Simulation summary

At the r2SCAN+rVV10 level, the band of the O-H stretch of weakly hydrogen-bonded OH bonded to Si (the lower in wavenumber of 2 such; one mode per cell) at the reacting site after the step O-Hf(C5H5)(OH)2* + H2O → O-Hf(OH)3* + CpH (earlier: HfCp(NMe2)3 binds at O-H and loses NMe2 as HNMe2, then H2O replaces the grafted group's NMe2 with OH, releasing HNMe2 (twice)) on hydroxylated α-cristobalite SiO2(101) (single silanols, 4.9 OH/nm²) (in-plane cell area of 1.6 nm²) (remark: the product may have lower forms) shows an average length of the bonds undergoing the stretching vibration of 0.968 Å, a Cartesian harmonic force constant k coupling the two atoms along their bond of 47.5 eV/Å² and a d(H···O) of 2.39 Å.
According to DFT-PBEsol, the band of the Zn-O stretch of O bonded to Ga and Zn (mixed with the Ga-O stretch of O bonded to Ga and Zn; one mode per cell) at the reacting site after the step O-H* + O-ZnEt* → (O)2Zn* + C2H6 (earlier: ZnEt2 binds at O-H and loses Et as C2H6) on amorphous InGaZnO4 surface carrying 6.9 × 10¹⁴ OH/cm² (in-plane cell area of 1.2 nm²) (remark: one small patch, and a learned potential made the glass; the product may have lower forms) has an average length of the bonds undergoing the stretching vibration of 1.797 Å.